Simulation summary

Within r²SCAN+rVV10, Y3Te2S [P-3m1] is found to have a states at the Fermi level per eV per atom of its element (Y 4d) of 1.15, a states at the Fermi level per eV per atom of its element (Te 5s) of 0.009, a states at the Fermi level per eV per atom of its element (Te 5p) of 0.12 and a states at the Fermi level per eV per atom of its element (S 3p) of 0.066.